When TaRu5 [Cmmm] is calculated with HSE12s, the incompressibility is 328 GPa.
When PtNiCuAl3 [P4mm] is calculated with vdW-DF2, the incompressibility is 124 GPa.
We ran PET-OMat-S (machine-learned potential) on ordered Zr4Al0.5Ga0.5 [P4/m] and found that its incompressibility is 86 GPa.
When MgNi2Ga [P4/mmm] is calculated with vdW-DF2, the incompressibility is 93 GPa.
When Ti2SnN [R-3m] is calculated with PBEsol, the incompressibility is 145 GPa.
We ran HSE06 on BaHfSb2 [R-3m] and found that its incompressibility is 53 GPa.
When AuIrSe2 [R-3m] is calculated with PET-OMat-S (machine-learned potential), the incompressibility is 92 GPa.
We ran PBEsol on La2Co8AlGa [Immm] and found that its incompressibility is 134 GPa.
When La2PtCuC [P4/mmm] is calculated with PBEsol, the incompressibility is 97 GPa.
We ran PBEsol on Ti3Nb3Si4 [Amm2] and found that its incompressibility is 179 GPa.
We ran SevenNet-l3i5 (machine-learned potential) on SrScZn2Ga2 [P-3m1] and found that its incompressibility is 56 GPa.
We ran PBEsol on Ti2NiPd [P4mm] and found that its incompressibility is 159 GPa.
We ran SevenNet-0+D3(BJ) (machine-learned potential) on CaPdO3 [Cmcm] and found that its incompressibility is 148 GPa.
We ran PBEsol on Y4InAl2N7 [R3m] and found that its incompressibility is 186 GPa.
We ran PET-OMat-S+D3(BJ) (machine-learned potential) on LiGaGeSeS3 [P1] and found that its incompressibility is 32 GPa.
When WIr4Al5 [P4/mmm] is calculated with PBEsol, the incompressibility is 235 GPa.